Calculated properties

crystal  symmetry  case  functional  remark  calculated minimum direct band gap [eV]
(010) monoclinic ZrInAgTe₃ surface  P2₁/m  film thickness 8.2 Å  HISS  -  1.368
(100) orthorhombic Zn₂CdS₃ surface  Imm2  film thickness 5.8 Å  DFT-PBEsol  -  2.143
(100) tetragonal ordered In₀.₈Al₀.₂P₀.₈As₀.₂ surface  I-4m2  film thickness 8.3 Å  optPBE-vdW  -  1.175
tetragonal CrCu₂Se₄  P-42m  -  HSE12  -  1.223
monoclinic Mo₃S₅Te  Cm  2D sheet, 2 ML  optB86b-vdW  -  1.004
MgY2F8  C2/m  (110) surface, 11.0 Å film  HISS  -  9.246
MgSn3O4  C2/m  -  DFT (r2SCAN)  -  1.366
(110) monoclinic Zr₂Sc₂O₇ surface  C2/m  film thickness 15.8 Å  hybrid DFT (HSE06)  doubtful: the cells may differ in a second way, such as a distortion that only some of them made, so their differences needn't come from the stated change  5.558
(100) tetragonal ordered Hg₀.₈Zn₀.₂S surface  I-4m2  film thickness 6.1 Å  HSE12  -  2.179
tetragonal In₂GeS  I-42d  -  hybrid DFT (HSE06)  -  0.605
(11-20) rhombohedral Pb₄GeTe₅ surface  R-3m  film thickness 4.5 Å  hybrid DFT (HSE06)  -  1.510
(11-20) trigonal ordered InP₀.₅As₀.₂₅Sb₀.₂₅ surface  P3m1  film thickness 6.4 Å  hybrid DFT (HSE06)  -  1.510
monoclinic SnCd₂Cs₂Te₄  C2/m  -  hybrid DFT (HSE06)  -  1.827
(11-20) trigonal ordered Mg₀.₅Hg₀.₂₅Zn₀.₂₅S surface  P3m1  film thickness 9.9 Å  PBEsol+D3(BJ)  -  2.019
CdZn2SeTe2  I-4m2  (100) surface, 6.4 Å film  hybrid DFT (HSE06)  -  2.112
trigonal lutetium oxyselenide (Lu₂O₂Se)  P-3m1  (11-20) surface, film thickness 7.4 Å  HSE12  -  3.228